oxygen interstitial close to the amorphous ZrO$_{2}$/amorphous Al$_{2}$O$_{3}$ interface, amorphous Al$_{2}$O$_{3}$ side of interface 1, depth 1.5 Å, bound to 1 Al and 3 Zr in the +2 charge state, 3 Al and 1 Zr in the -2 state | r2SCAN meta-GGA (remark: one site in one model; the glass itself may hold the carrier; includes a wider rearrangement of the stack; not converged with the cell's size; the same calculation in HSE06 missed its lab check) | transition level above valence band of amorphous ZrO2 (0/-2) 0.77 eV